First-principles data

* LiH₂SeI [Pmma], arsenic incorporated on the selenium sublattice, substituted fraction x = 1/8: HSE06 hybrid DFT (remark: doubtful: it includes the strain energy of another functional's geometry) substitutional energy 1.47 eV